Compound & Symmetry & System & Functional & Result \\
\hline
MnSiO$_{3}$ & C2/c, #15 & - & r2SCAN+U & modulus of rigidity (G) 46 GPa; Young's modulus (Y) 119 GPa \\
wurtz-stannite CdCu$_{2}$SiSe$_{4}$ & - & - & derived from AMSET without the carriers' screening of phonons (r2SCAN's bands fitted to HSE06's, with spin-orbit coupling), and from the phonons' Boltzmann equation (r2SCAN+rVV10) & n-type zT_max at 600 K with κ$_{lat}$ extrapolated from 300 K 0.244 \\
Al$_{2}$Zn$_{3}$SeS$_{5}$ & R3, #146 & - & BSE on r2SCAN & sulfur K-edge XANES linear dichroic signal 0.09 Mb; BSE core-exciton binding energy of the first S K-edge peak 0.1 eV \\
Ti3Mn & Fm-3m & (110) surface & DFT (r2SCAN) & WF 4.32 eV \\